Calculated properties

[LAK on r2SCAN geometries] a-InGaZnO4 (cooling rate 270 K/ps), Ga atom (bonded to 4 O; 3.93 Å from the defect) at interstitial H (charge -1; as a hydroxyl; nearest metals Ga at 2.5 Å, Ga at 2.6 Å, Zn at 2.6 Å, Ga at 2.8 Å and Zn at 2.9 Å) (remark: such values missed their lab check; a learned potential made the glass; it may ionize in a larger cell; metals trap two of the electrons, and in HSE06 such forms are almost never as stable as charge +1): C_Q(⁷¹Ga) = 23.1 MHz
[LAK on r2SCAN geometries] amorphous In-Ga-Zn oxide (In:Ga:Zn = 1:2:1), Ga atom (bonded to 4 O; 3.81 Å from the defect) at interstitial H (charge -1; as H on metal; nearest metals In at 1.8 Å, In at 2.6 Å, In at 3.2 Å, In at 3.4 Å and Ga at 3.4 Å) (remark: such values missed their lab check; a learned potential made the glass; usually not the lowest form at this charge): C_Q(⁷¹Ga) = 12.2 MHz
[LAK on r2SCAN geometries] amorphous form of Ga2O3, Ga atom (neighbours O at 1.89, 1.89, 1.98 and 2.09 Å; H at 1.60 Å; nearest metal Ga at 2.85 Å; 1.6 Å from the defect) at an O vacancy holding one H (charge -1; as H on metal; the missing O was bonded to 3 Ga; nearest metals Ga at 1.7 Å, Ga at 1.8 Å, Ga at 2.5 Å, Ga at 3.0 Å and Ga at 3.7 Å) (remark: such values missed their lab check; a learned potential made the glass; metals trap two of the electrons, and in HSE06 such forms are almost never as stable as charge +1): C_Q(⁷¹Ga) = -16.1 MHz, EFG tensor asymmetry = 0.71